Computed values

TaWVC<sub>3</sub> (space group R3, rhombohedral); GGA-PBEsol; density of electronic states g(E) within roughly 0.2 eV on either side of the Fermi level: 0.769 states/eV per atom; Voigt–Reuss–Hill shear modulus: 176.8 GPa; Young's modulus (Voigt–Reuss–Hill average): 450.7 GPa; C<sub>11</sub>: 547.4 GPa; C<sub>12</sub>: 216.0 GPa; C<sub>13</sub>: 172.8 GPa
ZrNbCr<sub>4</sub> (space group F-43m, cubic); r²SCAN; mean atomic volume: 14 Å³/atom
Na<sub>2</sub>PbGeSe<sub>4</sub> (space group Cm, monoclinic), +2.25% (010) biaxial strain, out-of-plane dimension fixed; HSE; calculated minimum direct band gap: 2.376 eV
CsInSe<sub>2</sub> (space group I-4m2, tetragonal), with the lattice vectors of CsInTe<sub>2</sub>; GGA-PBEsol; calculated electronic band gap: 0.5 eV [experimental value: unstrained CsInSe2 (phase not stated): band gap = 2.81 eV]